DFT results

formula, system, functional, remark, thermochemical threshold energy at 0 K [eV]
the gas-phase dissociative ionization e⁻ + InH(NH2) → In(NH2)⁺ + H + 2 e⁻, -, ωB97M-V//ωB97X-D3(BJ), not checked against measurements, 9.00
the gas-phase dissociative ionization e⁻ + Mo(NtBu)2Br → Mo(NtBu)Br⁺ + NtBu + 2 e⁻, -, PBE0-D3(BJ)//ωB97X-D3(BJ), not checked against measurements, 11.52
the gas-phase dissociative electron attachment e⁻ + Rh(acac)(chd) → Rh(chd) + acac⁻, "acac: acetylacetonato, chd: 1,3-cyclohexadiene", ωB97M-V//ωB97X-D3(BJ), not checked against measurements, 1.70
gas-phase EI fragmentation pathway HfCl2(NH3) + e⁻ → HfCl(NH3) + Cl⁺ + 2e⁻, -, PBE0-D3(BJ)//ωB97X-D3(BJ), not checked against measurements, 17.96
electron-induced heterolytic cleavage ReO3H → ReO2H⁺ + O⁻ in the gas phase, -, ωB97M-V//ωB97X-D3(BJ), not checked against measurements, 14.50
"dissociative electron ionisation of isolated Se(NCO)2 (products: Se(NCO), NCO⁺, 2 e⁻)", -, B2GP-PLYP-D3(BJ)//ωB97X-D3(BJ), not checked against measurements, 14.26
Cl⁻ production by DEA to gas-phase SiCl3(OH) with SiCl2(OH) as the neutral fragment, -, PBE0-D3(BJ)//ωB97X-D3(BJ), not checked against measurements, 1.16
gas-phase dissociative electron attachment e⁻ + TeCl(SMe) → Te(SMe) + Cl⁻, -, ωB97M-V//ωB97X-D3(BJ), not checked against measurements, -0.98
gas-phase dissociative ionization e⁻ + GeMe3(iPr) → GeMe3 + iPr⁺ + 2 e⁻, -, r2SCAN-D4//ωB97X-D3(BJ), not checked against measurements, 10.24
gas-phase dissociative electron attachment e⁻ + GeH(NMe2) → GeH + NMe2⁻, -, r2SCAN-D4//ωB97X-D3(BJ), not checked against measurements, 2.79
gas-phase dissociative electron attachment e⁻ + Ta(NtBu)F2 → Ta(NtBu)F⁻ + F, -, B2GP-PLYP-D3(BJ)//ωB97X-D3(BJ), not checked against measurements, 5.33
the gas-phase dissociative electron attachment e⁻ + RuHCl → RuCl⁻ + H, -, B2GP-PLYP-D3(BJ)//ωB97X-D3(BJ), not checked against measurements; a ground state's spin is unsure, 0.90
the gas-phase ion-pair formation e⁻ + Si(OH)(OEt) → Si(OH)⁺ + OEt⁻ + e⁻, -, ωB97M-V//ωB97X-D3(BJ), not checked against measurements, 9.69
Cl⁻ production by DEA to gas-phase WCl3 with WCl2 as the neutral fragment, -, CCSD(T)//ωB97X-D3(BJ), not checked against measurements; a ground state's spin is unsure, 0.85
the gas-phase dissociative ionization e⁻ + Hf(OMe)4(OH2) → Hf(OMe)3(OH2)⁺ + OCH3 + 2 e⁻, -, PBE0-D3(BJ)//ωB97X-D3(BJ), not checked against measurements, 9.36
Cl-loss channel forming SiFCl2⁻ in DEA to gaseous SiFCl3, -, CCSD(T)//ωB97X-D3(BJ), not checked against measurements, 2.03
gas-phase EI fragmentation CFClI + e⁻ → [CClI]⁺ + F + 2e⁻, -, r2SCAN-D4//ωB97X-D3(BJ), not checked against measurements, 12.81
gas-phase dissociative ionization e⁻ + SnEtCl3 → SnCl3 + C2H5⁺ + 2 e⁻, -, PBE0-D3(BJ)//ωB97X-D3(BJ), not checked against measurements, 10.82
electron-induced heterolytic cleavage VO2Cl → VOCl⁺ + O⁻ in the gas phase, -, r2SCAN-D4//ωB97X-D3(BJ), not checked against measurements; an electronic state is unsure, 12.94
gas-phase dissociative ionization e⁻ + MoCl5(OMe2) → MoCl5 + Me2O⁺ + 2 e⁻, -, PBE0-D3(BJ)//ωB97X-D3(BJ), not checked against measurements, 10.19
the gas-phase dissociative ionization e⁻ + GeMe3I → GeMe2I + CH3⁺ + 2 e⁻, -, B2GP-PLYP-D3(BJ)//ωB97X-D3(BJ), not checked against measurements, 13.07
gas-phase ion-pair process e⁻ + TiCl3(NCO) → TiCl3⁺ + NCO⁻ + e⁻, -, ωB97M-V//ωB97X-D3(BJ), not checked against measurements, 9.45
gas-phase dissociative ionization e⁻ + Fe(CO)3(NMe3) → Fe(CO)3 + NMe3⁺ + 2 e⁻, -, ωB97M-V//ωB97X-D3(BJ), not checked against measurements, 9.06
gas-phase dissociative ionization e⁻ + MoCp2 → MoCp + Cp⁺ + 2 e⁻, -, B2GP-PLYP-D3(BJ)//ωB97X-D3(BJ), not checked against measurements, 13.88